1. a free-standing (110) film of 6 cation layers cut from tetragonal (P42/nmc) Hf0.5Zr0.5O2, indexed on a 3.6 × 3.6 × 5.2 Å cell, Hf and Zr in alternate planes, at -1.5% biaxial strain, bare: r2SCAN+rVV10 (remark: not checked against measurements; it may have no barrier to the lower form; only metastable; the k-mesh can miss a band edge) ionisation energy I (mean of top and bottom faces) 7.64 eV, mean electron affinity of the two faces 3.70 eV, calculated bandgap energy (counting any surface states) 3.9 eV
2. aqueous equilibrium [Sr(H2O)9]²⁺ + C2H4O7P2⁴⁻ ⇌ [Sr(C2H4O7P2)(H2O)5]²⁻ + 4 H2O, ligand, in any protonation state: 1-hydroxyethane-1,1-diphosphonate: ωB97M-V/C-PCM//B3LYP-D4 with no outer waters (remark: the same calculation in ωB97M-V/SMD missed its lab check) log stability constant (log₁₀ K) at 25 °C 27.3
3. bare rutile TiO2(110), ordered monolayer of the thiol C8H18S (R-SH → RS* + H*, R = octyl, H* on a surface anion), 5.23 molecules/nm², 2 per cell: rev-vdW-DF2 (remark: this kind of calculation missed its lab check; sensitive to the slab's thickness; such changes were mostly too negative; not every molecule is bonded to the surface; protons moved, so the layer isn't quite the equation's product) change in work function after coating, taken as the vacuum-level step with band bending neglected -1.62 eV
4. tetragonal (P42/nmc) HfO2 with Y on 6.25% of the cation sites and Ta on 6.25% of the cation sites, stress-free, one quasi-random Hf28Y2Ta2O64 cell: r2SCAN+rVV10 (remark: not checked against measurements; the tetragonal cell is distorted, and is tetragonal only on average) ε∞ (mean) 4.76
5. amorphous ternary oxide containing indium and zinc in a mole ratio of 1 to 2, O atom (bonded to 1 In and 3 Zn; 3.91 Å from the defect) at interstitial H (charge -1; as H on metal; nearest metals Zn at 1.6 Å, In at 1.9 Å, Zn at 2.7 Å, Zn at 2.8 Å and Zn at 2.8 Å): DFT-r2SCAN (remark: not checked against measurements; a learned potential made the glass; the structure isn't a minimum in HSE06; usually not the lowest form at this charge; without the cell's charged background, about 0.2 eV higher per unit of positive charge; with the core hole its sign may differ) initial-state ΔBE(O 1s) vs. the O mean in the defect-free film 0.22 eV, initial-state ΔBE(O 1s) vs. the same atom without the defect 0.00 eV
6. pristine AlN (10-10) facet, Cl atom (in CH3AlCl; bonded to Al, and to Al of the surface) of reacted AlMe2Cl (split into CH3AlCl (on Al and N) and CH3 (on Al)), adsorbed at a surface density of 1.08 × 10¹⁴ per cm²: HSE06 ΔSCF on r2SCAN+rVV10 geometries (remark: its lab check passed, but had no case like this; other products may be lower) Cl 2p3/2 binding energy (referenced to the vacuum level of the adsorbate-free surface, calibrated to one measured line) 204.67 eV
7. clean CaO(100) slab, reaction Ca* + Hacac(g) → Ca(acac)* + H* (on O) at a top Ca atom (originally bonded to 5 O), 1.37 nm² supercell: HSE06-D3(BJ)//r2SCAN+rVV10 (remark: not checked against measurements) ΔE_uptake of the ligand -2.40 eV
8. bare WC(0001), ending in W, full inhibitor layer of aniline (bound by aniline → C6H6N* + ½ H2), A = 0.88 nm², θ = 3.4 molecules nm⁻²: r2SCAN+rVV10 (remark: this method missed its lab check on layers' densities and losses; another form of the layer is likelier) average reaction energy per molecule -1.55 eV, reaction energy for refilling the vacancy left by the most weakly bound molecule -1.07 eV